First-principles data

Within r2SCAN, the bcc Mo(001) / Cu-terminated θ-CuAl2(001) junction (stack order bottom → top, 4:1 coincidence-lattice match, strained by at most 2.5%, twist angle 45° between consecutive crystals' close-packed rows) (remark: an idealized interface; the two crystals' first layers interlock; a layer is distorted or partly rebuilt; a lower structure may exist) is found to have an interface plane spacing, Mo (lower) / CuAl2 (upper) of 0.08 Å.